When N-site C (C_N) in beta-silicon nitride (2c (on the threefold axis) N site, charge -1, no free-carrier scattering, 1e20 defects/cm³) is calculated with HSE06 (partly with r²SCAN force constants) + T-matrix and Boltzmann transport (remark: the same calculation in r2SCAN missed its lab check on dopants that give free carriers; the defect's scattering is probably a little low; the change in the bonds probably reaches beyond the atoms calculated; this method makes the pure crystal's conductivity far too high), the average phonon-defect scattering rate at 2 THz is 0.095 ns⁻¹, the average phonon-defect scattering rate at 3 THz is 0.68 ns⁻¹, the average phonon-defect scattering rate at 4 THz is 1.8 ns⁻¹, the average phonon-defect scattering rate at 6 THz is 18 ns⁻¹, the average phonon-defect scattering rate at 8 THz is 25 ns⁻¹ and the average phonon-defect scattering rate at 12 THz is 22 ns⁻¹.
We ran B2GP-PLYP-D3(BJ)//ωB97X-D3(BJ) on gaseous BH3(NCMe) (name: (acetonitrile)trihydridoboron) (remark: not checked against measurements) and found that its IE_v is 10.26 eV, its first adiabatic ionization energy is 8.80 eV, its adiabatic electron affinity EA_ad is 0.02 eV and its first VDE of the corresponding monoanion is 1.33 eV.
When H₂O on the mixed aluminum/iridium-terminated IrAl (110) surface is calculated with detailed balance with unit sticking on optB88-vdW//rev-vdW-DF2 (remark: the same calculation in rev-vdW-DF2 missed its lab check on binding energies), the log₁₀ of the desorption rate coefficient in s⁻¹ at 200 °C is 9.3, the log₁₀ of the desorption rate coefficient in s⁻¹ at 300 °C is 10.3 and the log₁₀ of the desorption rate coefficient in s⁻¹ at 400 °C is 10.9.
We ran harmonic transition-state theory on RPBE//rev-vdW-DF2 on H atom transfer from adsorbed HCO to the Al-terminated Al₃Ta(110) surface, leaving CO* and found that its log₁₀ of the forward rate constant kf (s⁻¹) at 200 °C is 4.0, its log₁₀ of the forward rate constant kf (s⁻¹) at 300 °C is 5.7, its log₁₀ of the forward rate constant kf (s⁻¹) at 400 °C is 6.8 and its common logarithm of the rate constant of the back reaction in s⁻¹ per site, at 300 °C and unit coverages is 4.7.
We ran PBEsol ΔSCF on r²SCAN+rVV10 geometries on a surface Ru atom (bonded to 6 Al and 4 Ru, and to Ga of the adsorbate; level with the adsorbate-free surface's top heavy atom) beside reacted GaCl3 (split into ClGa (on Ru) and 2 × Cl (on Al and Ru)) on clean (110) surface of RuAl (coverage 1.00 per nm²) (remark: its lab check passed, but had no case like this; other products may be lower) and found that its ruthenium 3d5/2 core-electron binding energy shift (ΔCEBE) from the same level in the substrate is 0.00 eV.
We ran r²SCAN on r²SCAN+rVV10 geometries on a Ta atom (in Cl4Ta; bonded to 4 Cl, and to 2 O of the surface) of reacted TaCl5 (split into Cl4Ta (on Mo and O) and Cl (on Mo)) on Mo(110)-(2×1) with 0.5 ML of O in threefold hollow sites (coverage 0.89 per nm²) (remark: other products may be lower) and found that its ground-state Bader charge of Ta is 2.40 e, its Bader charge of Ta with the core hole (hole charge included) is 1.94 e and its adsorbate Bader electron gain in the core-hole state (overstates charge transfer) is 1.20.
When O-deficient, Ba-doped monoclinic ZrO₂ (P21/c), 3.12% of cation sites holding Ba and 1.56% of O sites empty for charge neutrality (clamped to the polar phase's (001) plane at -3% biaxial strain, in its own lowest orientation, one quasi-random Zr31BaO63 cell) is calculated with DFT-PBEsol (remark: not checked against measurements), the orientationally averaged static dielectric constant, clamped cell is 19.7, the out-of-plane static permittivity at fixed strain, long axis along the film normal and twofold axis in plane is 17.2, the ε∞ (mean) is 5.35, the ε_min^S (static, smallest principal value) is 16.8, the intermediate principal static dielectric constant at constant strain is 20.7 and the maximum principal value of the clamped static dielectric tensor (constant strain) is 21.6.
When a single O adatom on bare TiN(111), ending in Ti is calculated with r²SCAN+rVV10 (remark: not checked against measurements; the program warned about an electronic state; the slab's magnetism may be an artefact), the energy of adsorption from the free atom (negative for stable adsorption) is -8.607 eV.
When the aqueous cleavage of the Si-O bond of Si(OH)3-OPO(OH)2 (a cluster model of phosphosilicate glass) by water (helped by H3PO4) (3 further explicit waters, etchant at 1 mol/L, associative path) is calculated with ωB97M-V/SMD//B3LYP-D4 (remark: this method missed its lab check; in ωB97M-V/SMD it lies below a neighboring minimum, so is no barrier from that side), the free energy of the hydrogen-transfer transition state TS2 with respect to the isolated reactants at 25 °C is 27.5 kJ mol⁻¹.
When an O atom (bonded to 4 In; 3.05 Å from the defect) at an O vacancy holding one H (charge +1; as H on metal; the missing O was bonded to 3 In and 1 Zn; nearest metals In at 2.0 Å, In at 2.4 Å, In at 2.5 Å, Zn at 2.9 Å and In at 3.4 Å) in amorphous indium gallium zinc oxide with an atomic ratio of In:Ga:Zn = 5:1:3 is calculated with LAK on r²SCAN geometries (remark: such values missed their lab check; a learned potential made the glass; the structure isn't a minimum in HSE06), the ¹⁷O C_Q is 3.07 MHz.
We ran r²SCAN+rVV10 on free-standing rs-MgO(100) (bulk space group Fm-3m, thickness of 7 cation layers) (3×3 cell, bare, doped with 1 Ca for Mg per 79 Å² cell, dopants in the middle layers) (remark: not checked against measurements) and found that its solution energy (taking up rock-salt CaO and giving off rock-salt MgO) is 1.121 eV per Ca and its absolute change in vacuum-level offset upon doping is 0.00 eV.
We ran LAK on r²SCAN geometries on an O atom (bonded to 3 In and 1 Zn; 3.17 Å from the defect) at interstitial H (charge -1; as a hydroxyl; nearest metals Zn at 2.2 Å, Ga at 2.2 Å, Ga at 2.6 Å, Zn at 2.8 Å and In at 3.1 Å) in amorphous InGaZnO4 (remark: such values missed their lab check; a learned potential made the glass; metals trap two of the electrons, and in HSE06 such forms are almost never as stable as charge +1; includes a lasting rearrangement of the glass; the sign means little, as η is near 1) and found that its ¹⁷O C_Q is 3.78 MHz.